TaAs (space group I41md, tetragonal), isolated [100] nanowire with a diameter of 0.44 nm, made, 3 atoms per repeat, as TaAs2 / PBEsol on rescaled r²SCAN geometries (remark: the relaxation wasn't fully converged) / highest atom-resolved magnetic moment: 0.66 Bohr magnetons / minimum atomic magnetic moment m_min (negative when opposite to the largest moment): -0.04 Bohr magnetons / sum of local magnetic moments per 3-atom cell: 0.58 Bohr magnetons
W (space group Im-3m, cubic), isolated [100] nanowire with a diameter of 0.44 nm, made, 3 atoms per repeat / PBEsol on rescaled r²SCAN geometries / highest atom-resolved magnetic moment: 0.14 Bohr magnetons / minimum atomic magnetic moment m_min (negative when opposite to the largest moment): -0.02 Bohr magnetons / sum of local magnetic moments per 3-atom cell: 0.26 Bohr magnetons
Cu (space group Fm-3m, cubic), decohesion at a (111) layer of molybdenum atoms substituting for copper, 4.52 Mo per nm² or 1 per 4 primitive cells of the plane, neutral cell, cut between atomic planes 2.06 Å apart / DFT-r2SCAN / maximum local magnetic moment at a rigid opening of 2.2 Å: 1.76 Bohr magnetons / maximum local magnetic moment at large rigid separation: 1.75 Bohr magnetons
TiN (space group Fm-3m, cubic), cleavage fracture on (111) planes, cut between atomic planes 1.22 Å apart, with N outermost on one side and Ti on the other / DFT-r2SCAN (remark: r2SCAN probably overstates the clean faces' magnetism) / maximum local magnetic moment at a rigid opening of 1.4 Å: 0.57 Bohr magnetons / maximum local magnetic moment at a rigid opening of 1.9 Å: 0.70 Bohr magnetons / maximum local magnetic moment at a rigid opening of 2.6 Å: 0.61 Bohr magnetons / maximum local magnetic moment at a rigid opening of 3.6 Å: 0.55 Bohr magnetons / maximum local magnetic moment at large rigid separation: 0.51 Bohr magnetons
CoAl (space group Pm-3m), free-standing 0.71 nm thick (100) film, 5 atomic layers, both faces Al-terminated / RPBE on rescaled PBEsol geometries / highest atom-resolved magnetic moment: 0.60 Bohr magnetons / minimum atomic magnetic moment m_min (negative when opposite to the largest moment): -0.01 Bohr magnetons / sum of local magnetic moments per 5-atom cell: 1.21 Bohr magnetons
RuAl (space group Pm-3m), cleavage on the (210) plane, cut between atomic planes 0.67 Å apart, with Ru outermost on one side and Al on the other / DFT-r2SCAN (remark: r2SCAN probably overstates the clean faces' magnetism) / maximum local magnetic moment at large rigid separation: 0.98 Bohr magnetons
Co (space group P63/mmc, hexagonal), freestanding 0.99-nm-thick (0001)-oriented thin film, 5 atomic layers / RPBE on rescaled PBEsol geometries (remark: a lower magnetic state may have been missed) / highest atom-resolved magnetic moment: 1.75 Bohr magnetons / minimum atomic magnetic moment m_min (negative when opposite to the largest moment): 1.66 Bohr magnetons / sum of local magnetic moments per 5-atom cell: 8.52 Bohr magnetons
Pt (space group Fm-3m, cubic), isolated [100] nanowire with a diameter of 0.44 nm, made, 4 atoms per repeat / RPBE on rescaled PBEsol geometries / highest atom-resolved magnetic moment: 0.42 Bohr magnetons / sum of local magnetic moments per 4-atom cell: 1.68 Bohr magnetons
Ru2Si (space group Pnma), free-standing 0.45 nm diameter [001] nanowire, 9 atoms per repeat, as Ru6Si3 / DFT-r2SCAN (remark: partly reconstructed from the ideal cut; magnetic here, unlike the bulk, perhaps spuriously; a lower magnetic state may have been missed) / highest atom-resolved magnetic moment: 1.10 Bohr magnetons / minimum atomic magnetic moment m_min (negative when opposite to the largest moment): -0.93 Bohr magnetons / sum of local magnetic moments per 9-atom cell: 0.12 Bohr magnetons
Os (space group P63/mmc), free-standing 1.19 nm thick (10-10) film, 10 atomic layers, both faces Os-terminated and cut 0.79 Å above the next layer / PBEsol on rescaled r²SCAN geometries (remark: functionals differ widely on its moments) / highest atom-resolved magnetic moment: 0.00 Bohr magnetons
Ru (space group P63/mmc, hexagonal), freestanding 0.21-nm-thick (0001)-oriented thin film, 1 atomic layer / RPBE on rescaled r²SCAN geometries / highest atom-resolved magnetic moment: 1.73 Bohr magnetons / sum of local magnetic moments per 1-atom cell: 1.73 Bohr magnetons
RuSi (space group Pm-3m), free-standing 0.93 nm diameter [100] nanowire, 16 atoms per repeat, as Ru8Si8 / PBEsol on rescaled r²SCAN geometries (remark: functionals differ widely on its moments; its moments gain little, and may vanish with more k-points) / highest atom-resolved magnetic moment: 0.00 Bohr magnetons